DFT results

| formula | system | method | remark | common logarithm of the uptake rate on H-terminated SiGe normalized to that on SiO₂ (lower limit, 400 °C) | common logarithm of the uptake rate on H-terminated SiGe normalized to that on SiO₂ (lower limit, 500 °C) | common logarithm of the uptake rate on H-terminated SiGe normalized to that on SiO₂ (lower limit, 600 °C) | upper bound of the log10 uptake rate on hydrogen-terminated SiGe relative to SiO₂ at 400 °C | upper bound of the log10 uptake rate on hydrogen-terminated SiGe relative to SiO₂ at 500 °C | upper bound of the log10 uptake rate on hydrogen-terminated SiGe relative to SiO₂ at 600 °C |
|---|---|---|---|---|---|---|---|---|---|
| Si0.5Ge0.5(100)-(2×1), with one H on each dimer atom versus amorphous SiO2 with 4.1 OH per nm² | initial uptake of SiHCl3 with no inhibitor, precursor partial pressure 10 Pa | transition-state theory on HSE06-D3(BJ)//r2SCAN+rVV10 (no better than guessing on published processes) | r2SCAN+rVV10 missed its lab check on sticking probabilities; first steps on ideal surfaces, not a film's selectivity; one patch of a glass that a learned potential made; the limits are for a further step that takes 1 s or no time; the slab has a lower form; this approach missed its lab check on selectivity; uptake on H-terminated SiGe may be too high | -6.3 | -5.2 | -4.4 | -4.1 | -3.3 | -2.6 |